{"compound": "WMo2CrC4", "space_group": "Cm, monoclinic", "method": "SCAN", "mean density of states in a window of roughly ±0.4 eV centred on E_F [states/eV per atom]": 0.241}
{"compound": "CaMn2N3", "space_group": "Cmcm, orthorhombic", "method": "TM", "mean density of states in a window of roughly ±0.4 eV centred on E_F [states/eV per atom]": 0.590}
{"compound": "NTe", "space_group": "P-6m2, hexagonal", "method": "rev-vdW-DF2", "mean density of states in a window of roughly ±0.4 eV centred on E_F [states/eV per atom]": 0.506, "E − E(Cmcm) [meV atom⁻¹]": 492.6}
{"compound": "Mo4Se2TeS5", "space_group": "Cm", "system": "on the lattice of Zr4Se2TeS5", "method": "rVV10", "mean density of states in a window of roughly ±0.4 eV centred on E_F [states/eV per atom]": 0.754}
{"compound": "Ag5BiO5", "space_group": "C2/m, monoclinic", "system": "+1.6% biaxial strain in (001), no Poisson relaxation", "method": "r²SCAN", "mean density of states in a window of roughly ±0.4 eV centred on E_F [states/eV per atom]": 0.351, "E_strained − E_unstrained [meV atom⁻¹]": 4.259, "average in-plane stress (σ_xx + σ_yy)/2 (tensile > 0) [GPa]": 3.089}
{"compound": "CuNbMo14", "space_group": "Cmmm, orthorhombic", "system": "under 2 GPa pressure", "method": "GGA-PBEsol", "mean density of states in a window of roughly ±0.4 eV centred on E_F [states/eV per atom]": 0.679}
{"compound": "SrCaIr3Rh", "space_group": "R-3m, rhombohedral", "method": "BLYP", "mean density of states in a window of roughly ±0.4 eV centred on E_F [states/eV per atom]": 1.008}
{"compound": "TaNb2Mn3", "space_group": "I4/mmm", "system": "I4/mmm order with 56% unlike pairs", "method": "r²SCAN", "mean density of states in a window of roughly ±0.4 eV centred on E_F [states/eV per atom]": 0.315, "energy relative to the P4/mmm ordering [meV atom⁻¹]": 0.439}
{"compound": "VMo2PtTe8", "space_group": "P2/m", "method": "DFT-LDA", "mean density of states in a window of roughly ±0.4 eV centred on E_F [states/eV per atom]": 0.687, "spin polarization near the Fermi level [%]": 17.17, "largest local spin magnetic moment μ_spin [μB]": 1.340}
{"compound": "SnMo3S2Se4Te2", "space_group": "P3m1, trigonal", "method": "HSE06+D3(BJ)", "mean density of states in a window of roughly ±0.4 eV centred on E_F [states/eV per atom]": 0.153}
{"compound": "ordered In0.5Ga0.5Se0.125S0.125Te0.75", "space_group": "Pm, monoclinic", "method": "GGA-PBEsol", "mean density of states in a window of roughly ±0.4 eV centred on E_F [states/eV per atom]": 0.394}
{"compound": "Nb2VMn3", "space_group": "P63/mmc, hexagonal", "system": "120° magnetically ordered state", "method": "WC", "remark": "doubtful", "mean density of states in a window of roughly ±0.4 eV centred on E_F [states/eV per atom]": 1.473, "largest local spin magnetic moment μ_spin [μB]": 0.001, "energy relative to the ferromagnetically initialized state [meV per Mn atom]": 5.007}